The initial uptake of MoCl5 after the inhibitor benzotriazole (100 Pa; a full layer wherever it stays) on bare Mo(110) versus amorphous Si3N4 with 4.3 NH2 and 4.3 NH per nm² (precursor at 10 Pa) was studied in transition-state theory on rev-vdW-DF2//r2SCAN+rVV10 (no better than guessing on published processes) (remark: this method missed its lab check on sticking probabilities; first steps on ideal surfaces, not a film's selectivity; one patch of a glass that a learned potential made; the limits are for a further step that takes 1 s or no time; the slab has a lower form; this approach missed its lab check on selectivity; uptake on Mo(110) may be too high; uptake on Si3N4 is rough), where its lower limit of log10 of the uptake rate on Mo(110) over that on Si3N4 (250 °C) equals 13.4, its lower limit of log10 of the uptake rate on Mo(110) over that on Si3N4 (400 °C) equals 11.7, its lower limit of log10 of the uptake rate on Mo(110) over that on Si3N4 (550 °C) equals 10.7, its upper limit of log10 of the uptake rate on Mo(110) over that on Si3N4 (250 °C) equals 25.6, its upper limit of log10 of the uptake rate on Mo(110) over that on Si3N4 (400 °C) equals 21.2 and its upper limit of log10 of the uptake rate on Mo(110) over that on Si3N4 (550 °C) equals 18.4.